With r²SCAN, we obtain for monoclinic Zr5N6 in C2/m, No. 12 a lowest principal value of ρ_e-ph at 300 K from r2SCAN with any correction for spin-orbit interaction of 36.93 micro-ohm cm.
Calculations on monoclinic La2GaGe2 in C2/m, No. 12 with r²SCAN yield a lowest principal value of ρ_e-ph at 300 K from r2SCAN with any correction for spin-orbit interaction of 65.63 micro-ohm cm.
Calculations on orthorhombic SmPd2Ga in Pnma, No. 62 with r²SCAN yield a lowest principal value of ρ_e-ph at 300 K from r2SCAN with any correction for spin-orbit interaction of 35.71 micro-ohm cm.
With r²SCAN, we obtain for orthorhombic Nd3AlGe3 in Imm2, No. 44 a lowest principal value of ρ_e-ph at 300 K from r2SCAN with any correction for spin-orbit interaction of 34.46 micro-ohm cm.
With r²SCAN, we obtain for monoclinic Y4Mg3Rh2 in P2/m, No. 10 a lowest principal value of ρ_e-ph at 300 K from r2SCAN with any correction for spin-orbit interaction of 39.55 micro-ohm cm.
Calculations on hexagonal Ti2InC in P63/mmc, No. 194 with r²SCAN yield a lowest principal value of ρ_e-ph at 300 K from r2SCAN with any correction for spin-orbit interaction of 8.65 micro-ohm cm.
With r²SCAN, we obtain for TiNb3C4 in R-3m (spin-orbit: if heavy) a lowest principal value of ρ_e-ph at 300 K from r2SCAN with any correction for spin-orbit interaction of 25.60 micro-ohm cm, a r2SCAN electrical resistivity anisotropy ratio (max/min, including any SOC correction) of 1.01, a phonon-limited electrical resistivity at 77 K from the Ziman formula of 2.69 micro-ohm cm, a (1/ρ)(dρ/dT) of the phonon-limited resistivity at 300 K in r2SCAN with any SOC correction of 0.424 % per K, a Drude relaxation time at 300 K (r2SCAN, with any spin-orbit correction) of 4.9 fs and a bare plasma frequency from the r2SCAN functional, after any correction for spin-orbit effects of 6.24 eV.
With r²SCAN, we obtain for WC-type MoC a lowest principal value of ρ_e-ph at 300 K from r2SCAN with any correction for spin-orbit interaction of 7.78 micro-ohm cm.
With r²SCAN, we obtain for tetragonal ZrVSi in P4/nmm, No. 129 a lowest principal value of ρ_e-ph at 300 K from r2SCAN with any correction for spin-orbit interaction of 14.45 micro-ohm cm.
With r²SCAN, we obtain for BaMg9Cd2 in I41/amd a lowest principal value of ρ_e-ph at 300 K from r2SCAN with any correction for spin-orbit interaction of 27.35 micro-ohm cm.
Calculations on orthorhombic Zr3GeN in Cmcm, No. 63 (spin-orbit: if heavy) with r²SCAN yield a lowest principal value of ρ_e-ph at 300 K from r2SCAN with any correction for spin-orbit interaction of 19.95 micro-ohm cm, a r2SCAN electrical resistivity anisotropy ratio (max/min, including any SOC correction) of 4.03, a phonon-limited resistivity at 77 K from the Ziman formula (r2SCAN, including any spin-orbit correction) of 4.18 micro-ohm cm, a phonon-limited TCR at 300 K of 0.393 % per K, a Drude relaxation time at 300 K (r2SCAN, with any spin-orbit correction) of 12.6 fs and a bare plasma frequency from the r2SCAN functional, after any correction for spin-orbit effects of 3.25 eV.
Calculations on monoclinic Ti2Nb5 in C2/m, No. 12 (spin-orbit: if heavy) with r²SCAN yield a lowest principal value of ρ_e-ph at 300 K from r2SCAN with any correction for spin-orbit interaction of 55.43 micro-ohm cm, a r2SCAN electrical resistivity anisotropy ratio (max/min, including any SOC correction) of 1.27, a phonon-limited electrical resistivity at 77 K from the Ziman formula of 10.87 micro-ohm cm, a (1/ρ)(dρ/dT) of the phonon-limited resistivity at 300 K in r2SCAN with any SOC correction of 0.356 % per K, a Drude relaxation time at 300 K (r2SCAN, with any spin-orbit correction) of 2.7 fs and a bare plasma frequency from the r2SCAN functional, after any correction for spin-orbit effects of 5.30 eV.